First-principles data

compound  space group  system  theory  remark  result
SrSO$_{3}$(010) surface  P2$_{1}$/m, #11  5.3-Å-thick slab  DFT-r2SCAN  -  ionization potential 6.06 eV
TiNb2Mn3  P4/mmm  -  AM05  -  density of states within about 0.2 eV of the Fermi level 0.735 states/eV per atom; largest spin moment on one atom 0.003 μB
NbNi9Si2  P4/mmm  Sb substituting for Si, 1 in 8  DFT-PBEsol  -  density of states within about 0.4 eV of the Fermi level 0.553 states/eV per atom
BaCu2O2  I41/amd  B substituting for Cu, 1 in 12  DFT (LDA)  doubtful: it includes the strain energy of another functional's geometry  substitution energy -0.77 eV
Sn$_{3}$Cu$_{4}$AgNi$_{8}$  Pmmm, #47  indium substitutional on tin ($\mathrm{In_{Sn}}$) (site 1 of 2), 1/6 substitution  DFT-r2SCAN  -  density of states within about 0.4 eV of the Fermi level 0.458 states/eV per atom
NiTi$_{2}$As  P2$_{1}$/m, #11  -  MACE-MPA-0 (machine-learned potential)  -  energy of formation -0.69 eV per atom
Mn$_{6}$N  C2/m, #12  -  DFT (LDA)  -  density of states within about 0.4 eV of the Fermi level 1.164 states/eV per atom
PtZrSi(10$\bar{1}$0) surface  P$\bar{6}$2m, #189  3.8-Å-thick slab  PET-MAD-S 1.6+D3(BJ) (machine-learned potential)  -  surface energy 2.46 J/m²
SrP  P$\bar{6}$2m, #189  sulfur substitutional on phosphorus ($\mathrm{S_{P}}$) (site 1 of 2), 1/18 substitution  DFT-r2SCAN  -  lattice constant a 8.055 Å; lattice constant c 6.093 Å; mean distance from the doped site to its nearest neighbour 2.775 Å; change in volume per atom 0.138 %
Ni$_{3}$Pd$_{2}$(10$\bar{1}$1) surface  R$\bar{3}$m, #166  9.0-Å-thick slab  DFT-PBEsol  -  density of states within about 0.2 eV of the Fermi level 1.675 states/eV per atom; spin polarisation near the Fermi level -63.32 %; largest spin moment on one atom 0.808 μB
Cu$_{9}$ScCa$_{2}$  C2/m, #12  -  r2SCAN+D3(BJ)-ATM  -  density of states within about 0.4 eV of the Fermi level 0.511 states/eV per atom
Co5Ag3  Cmmm  -  N12  -  density of states within about 0.4 eV of the Fermi level 1.303 states/eV per atom; spin polarisation near the Fermi level -77.87 %; largest spin moment on one atom 1.685 μB
SnHgSr  Cmc2$_{1}$, #36  lanthanum substitutional on strontium ($\mathrm{La_{Sr}}$), 1/8 substitution  DFT-r2SCAN  -  lattice constant a 4.931 Å; lattice constant b 8.552 Å; lattice constant c 8.327 Å; mean distance from the doped site to its 14 nearest neighbours 3.616 Å; change in volume per atom -0.219 %
Ni$_{5}$CoMn$_{2}$  P4/mmm, #123  -  PBEsol+DMFT  -  largest lasting moment of a d shell in the paramagnet 3.448 μB; largest instantaneous moment of a d shell 3.626 μB
Cs$_{2}$Sb(110) surface  Pnma, #62  8.8-Å-thick slab  r2SCAN+D3(BJ)-ATM  -  surface energy 0.33 J/m²
Al$_{5}$PtCo$_{2}$Ir$_{2}$  C2/m, #12  neutral vacant aluminum site ($\mathrm{Va_{Al}}$) (next to 6 Al, 3 Co, 3 Ir and 2 Pt), simulation box of 30 atoms  BLYP  -  density of states within about 0.4 eV of the Fermi level 0.389 states/eV per atom
CsBeF3  P212121  (100) surface, 9.6 Å film  PET-MAD-S 1.6 (machine-learned potential)  doubtful  surface energy 0.32 J/m²
Au$_{2}$Pd$_{9}$Cr  P4/mmm, #123  neutral interstitial helium atom ($\mathrm{He_{i}}$), simulation box of 24 atoms  DFT-r2SCAN  not the ground state  density of states within about 0.4 eV of the Fermi level 1.032 states/eV per atom; spin polarisation near the Fermi level 19.27 %; net spin moment of the cell 6.599 μB; largest spin moment on one atom 3.166 μB
rorisite (CaFCl)  P4/nmm  Se substituting for Cl, under +1.2% of biaxial strain in the (001) plane, 1 in 8  DFT-PBEsol  doubtful  largest spin moment on one atom 0.578 μB
CdSnGe2O6  C2/c  (001) surface, 10.5 Å film  DFT-r2SCAN  -  electron affinity 3.87 eV
NbTaN  P$\bar{3}$m1, #164  tungsten substitutional on niobium ($\mathrm{W_{Nb}}$), 1/8 substitution  DFT-HSE06  -  substitution energy 1.69 eV
In$_{3}$Pd$_{4}$Hf  I4/mmm, #139  -  SevenNet-0 (machine-learned potential)  doubtful: it relaxed to a cell whose proportions differ from the given one's by over 8%  energy of formation -0.60 eV per atom
Mo$_{5}$NbTi$_{2}$  I4/mmm, #139  neutral molybdenum-on-niobium antisite ($\mathrm{Mo_{Nb}}$), simulation box of 32 atoms  DFT-HSE06  -  density of states within about 0.4 eV of the Fermi level 0.847 states/eV per atom
FeRhSe2  P-4m2  -  rVV10  -  bulk modulus 46 GPa